Calculated properties

B2 NiAl, -1.6% biaxial strain in the (110) plane by PBE -> calculated energy band gap 0.00 eV; vs lab value: unstrained NiAl (CsCl structure, Pm-3m): band gap = 0 eV (metallic, no gap)